{"compound": "amorphous Ta2O5 with 4.7 OH per 100 Å² of surface", "system": "reaction MoCl5 → MoCl4* + Cl* at a full inhibitor layer of ethanol (bound by EtOH + OH* → C2H5O* + H2O; 4.7 per nm²), 1.27 nm² of surface per supercell", "method": "rev-vdW-DF2//r2SCAN+rVV10", "remark": "not checked against measurements; in the adsorbed product the ligand only bridges to the surface; one patch of a glass that a learned potential made; the slab has a lower form", "reaction energy (from the separated reactants to the adsorbed products) [eV]": 0.04}